First-principles data

Within harmonic transition-state theory on optB88-vdW//rev-vdW-DF2, the reaction Rh(C2H4)2(Cp)* → Rh(C2H4)(Cp)* + C2H4* on Rh(111) precovered with 7.6 CO per nm² (1.57 nm² cell) (remark: the same calculation in rev-vdW-DF2 missed its lab check on clean surfaces' barriers; may be too fast, as any rise to the separated fragments isn't counted) is found to have a log10(k$_f$/s⁻¹) at 200 °C of -10.2, a log10(k$_f$/s⁻¹) at 300 °C of -6.1 and a log10(k$_f$/s⁻¹) at 400 °C of -3.3.
the elementary step O$_2$* → 2O* on Ru(0001) in the presence of 2.9 PF$_3$* per nm² (1.02 nm² cell) was studied in harmonic transition-state theory on optB88-vdW//rev-vdW-DF2 (remark: the same calculation in rev-vdW-DF2 missed its lab check on clean surfaces' barriers; an adsorbed state may be short-lived; the saddle is mainly another motion than the bond's breaking), where its log10(k$_f$/s⁻¹) at 200 °C equals 10.0, its log10(k$_f$/s⁻¹) at 300 °C equals 10.5 and its log10(k$_f$/s⁻¹) at 400 °C equals 10.7.
Within harmonic transition-state theory on r²SCAN+rVV10//rev-vdW-DF2, the reaction Al(CH3)2F* → Al(CH3)2* + F* on Al/Ru-terminated RuAl(110) (remark: the same calculation in rev-vdW-DF2 missed its lab check on barriers; the slab's lower magnetic state isn't used) is found to have a log10(k$_f$/s⁻¹) at 200 °C of 4.6, a log10(k$_f$/s⁻¹) at 300 °C of 6.1, a log10(k$_f$/s⁻¹) at 400 °C of 7.2, a log10 of the reverse rate coefficient in s⁻¹ per surface site at 300 °C, for unit coverages of the reacting species of 10.3 and a log10 of the fraction of gas-phase collisions with the surface that lead to reaction at 300 °C of 0.0.
Within harmonic transition-state theory on RPBE//rev-vdW-DF2, the reaction Al(CH3CH(CH2)CH3)(hfac)* → Al(hfac)* + CH3CH(CH2)CH3* on Al/Cu-terminated θ-CuAl2(101) (hfac: hexafluoroacetylacetonate) is found to have a log10(k$_f$/s⁻¹) at 200 °C of 3.5, a log10(k$_f$/s⁻¹) at 300 °C of 5.1, a log10(k$_f$/s⁻¹) at 400 °C of 6.3 and a log10 of the reverse rate coefficient in s⁻¹ per surface site at 300 °C, for unit coverages of the reacting species of 7.2.
Within harmonic transition-state theory on r²SCAN+rVV10//rev-vdW-DF2, the surface step CHNH(ads) → CH(ads) + NH(ads) on Al/Ni-terminated NiAl(110) with a preadsorbed Al(CH$_3$) coverage of 5.3 nm⁻² (0.94 nm² cell) (remark: the same calculation in rev-vdW-DF2 missed its lab check on clean surfaces' barriers) is found to have a log10(k$_f$/s⁻¹) at 200 °C of -0.9, a log10(k$_f$/s⁻¹) at 300 °C of 1.6 and a log10(k$_f$/s⁻¹) at 400 °C of 3.3.
Within harmonic transition-state theory on optB88-vdW//rev-vdW-DF2, the reaction N2O* → NO* + N* on Mo(110) precovered with 1.7 C6H6 per nm² (1.75 nm² cell) (remark: the same calculation in rev-vdW-DF2 missed its lab check on clean surfaces' barriers; an adsorbed state may be short-lived; it may split as it lands; the barrier may be too high, as the path starts above the reactants' lowest state; the layer rearranges into a higher form than its reference, and a lower one may exist; a lower path, on which other bonds change too, may exist) is found to have a log10(k$_f$/s⁻¹) at 200 °C of 5.4, a log10(k$_f$/s⁻¹) at 300 °C of 6.8 and a log10(k$_f$/s⁻¹) at 400 °C of 7.8.
the reaction MoCp2* + H* → Mo(Cp)* + CpH* on Si-terminated hexagonal MoSi2(10-11) was studied in harmonic transition-state theory on rev-vdW-DF2 (remark: this method missed its lab check on barriers; the surface itself rearranges; the path may rise further; only an estimate, as no saddle converged), where its lg(k$_f$/s⁻¹) at 200 °C, site-normalised, unit coverages equals -2.1, its lg(k$_f$/s⁻¹) at 300 °C, site-normalised, unit coverages equals 0.7 and its lg(k$_f$/s⁻¹) at 400 °C, site-normalised, unit coverages equals 2.7.
the reaction Hf(cyclo[C(CH2)CHCHCHCH])(CH3O)(MeCp)(CH3)* → Hf(CH3O)(MeCp)(CH3)* + cyclo[C(CH2)CHCHCHCH]* on Hf/N-terminated HfN(100) was studied in harmonic transition-state theory on rev-vdW-DF2 (remark: this method missed its lab check on barriers; an adsorbate's ring lies on the surface, and has nearly left its metal; the saddle has no imaginary mode on a rigid slab), where its log10(k$_f$/s⁻¹) at 200 °C equals 9.4, its log10(k$_f$/s⁻¹) at 300 °C equals 10.1 and its log10(k$_f$/s⁻¹) at 400 °C equals 10.6.